Computed values

hydrolysis of the Si–H bond of SiHF2-H in water, extra explicit H2O: 3, medium: pure water, mechanism: associative by ωB97M-V/C-PCM//B3LYP-D4 (remark: this method missed its lab check; a structure keeps a stray imaginary mode) → ΔG(INT) vs. separated reactants (adduct, 25 °C) 30.9 kJ/mol